Simulation summary

Task: estimate the PBE result for cubic Al2FeO4 (Fd-3m).
Answer: highest magnetic moment on any atom 3.16 μ_B, net magnetization 0.00 T, absolute value of the spin polarization at EF 0.0 % and energetic preference for ferromagnetism over the lowest-lying alternative ordering -31 meV per magnetic atom

Task: estimate the r²SCAN result for orthorhombic Ti2ZrPb3O9 (Pmm2).
Answer: ρ_calc 7.75 g/cm3, energy above the convex hull of competing phases 23 meV atom⁻¹ and cohesive energy (E_coh) 5.86 eV/atom